Simulation summary

DFT-r2SCAN predicts that Ga2Zn5Au5 in P-1 has an Au 5d partial density of states at the Fermi level per eV per Au atom of 0.070, a Zn 3d partial density of states at the Fermi level per eV per Zn atom of 0.006, a Ga 4s partial density of states at the Fermi level per eV per Ga atom of 0.094 and a Ga 4p partial density of states at the Fermi level per eV per Ga atom of 0.44.